LaFeCuSi2 (I-4m2, #119) by r²SCAN => resistivity times mean free path along worst axis 24.8 ×10⁻¹⁶ Ω m²
Y4W2Si3C3 (C2/c, #15) by r²SCAN => resistivity times mean free path along worst axis 37.9 ×10⁻¹⁶ Ω m²